When BaTiO3 perovskite with 2 Ba→K and 2 Ti→Ta substitutions per 8 formula units (one quasi-random cell, stress-free) is calculated with PBEsol (remark: not checked against measurements), the relative energy ΔE referenced to 0.75 perovskite BaTiO3 and 0.25 perovskite KTaO3 is 38.9 meV per formula unit.